Simulation summary

At the GGA-PBEsol level, a neutral Pb-on-S antisite (site 1 of 3) in Pb8S7Se in Cmmm (32-atom cell) (remark: doubtful) shows a net spin moment of the cell of 0.136 μB and a largest spin moment on one atom of 0.027 μB. According to r2SCAN+rVV10, Ag substituting for Pt in TiMnPtAl in F-43m (1 in 8) (remark: doubtful: the moment doesn't fit the electron count, so bands are partly filled on this k-mesh) has a net spin moment of the cell of 18.59 μB and a largest spin moment on one atom of 3.698 μB. According to AM05, As incorporated on the Ge sublattice (As_Ge) in ilmenite-type MgGeO3 in No. 148 (1 of 8 replaced) has a net spin moment of the cell of 0.926 μB and a largest spin moment on one atom of 0.220 μB. At the BEEF-vdW level, As substituting for S (site 1 of 4) in Zr2TiVS8 in P-3m1 (1 in 24) (remark: doubtful: the moment doesn't fit the electron count, so bands are partly filled on this k-mesh) shows a net spin moment of the cell of 3.804 μB and a largest spin moment on one atom of 1.166 μB.